Q: What does r2SCAN+U give for MgGe4V2O12 in P1?
A: The elastic constant C44 is 50.8 GPa, the elastic constant C55 is 65.0 GPa, the elastic constant C66 is 49.3 GPa, the elastic constant C14 is 10.7 GPa, the elastic constant C15 is 3.5 GPa and the elastic constant C16 is 20.0 GPa.

Task: estimate the GW (G0W0@r2SCAN) result for silver zinc tin sulfide in I4̄2m.
Answer: renormalisation factor Z at the valence-band maximum 0.75 and quasiparticle residue at the bottom of the conduction band 0.79

Task: estimate the r2SCAN+U result for Mn₂ZrF₈ in I4̄.
Answer: average spin moment per Mn atom including induced moments 5 Bohr magnetons

Q: What does r2SCAN+rVV10 give for Sb₂OTe₂ in C2/m?
A: The computed minimum direct band gap with spin-orbit coupling is 0.26 eV.

Task: estimate the r2SCAN meta-GGA result for MnIr₃ in I4/mmm.
Answer: mean net atomic charge of Mn from Bader analysis 0.99 e and mean net atomic charge of Ir from Bader analysis -0.33 e

Q: What does r2SCAN meta-GGA give for Cu₂SnS₂ in Pm?
A: The Sn-site V_zz is -12.8 ×10²¹ V/m² and the (V_xx − V_yy)/V_zz at the Sn site is 0.15.

Q: What does r2SCAN+rVV10 give for Rb₃ClF₂ in Immm?
A: The mean net atomic charge of Rb from Bader analysis is 0.87 e, the mean net atomic charge of Cl from Bader analysis is -0.85 e and the mean net atomic charge of F from Bader analysis is -0.88 e.

Q: What does r2SCAN+U give for CsCrF₄ in P6̄2m?
A: The bulk modulus K is 36 GPa.

Q: What does r2SCAN+U give for Li₄MnNb₂WO₁₂ in P1?
A: The average Bader volume of Li is 3.0 Å^3, the average Bader volume of Mn is 6.7 Å^3, the average Bader volume of Nb is 9.0 Å^3, the average Bader volume of W is 8.5 Å^3 and the average Bader volume of O is 13.0 Å^3.

Task: estimate the r2SCAN shifted to the HSE06 gap result for RbGeB3O7 in Pna21.
Answer: threshold energy for direct absorption of 1 per micrometer 7.32 eV, computed optical absorption onset relative to E_g 0.62 eV, threshold energy for direct absorption of 10 per micrometer 7.97 eV, direct optical absorption coefficient α at λ = 589 nm 0.00 per μm and photovoltaic efficiency limit of a 0.5 μm film from direct optical transitions 0.0 %

Task: estimate the r2SCAN meta-GGA result for NiIr2 in Cm.
Answer: mean atomic volume 13.3 Å³/atom

Task: estimate the r2SCAN+rVV10 result for K₂NpGeSe₄ in P2/m.
Answer: electron band mass 10.00 m₀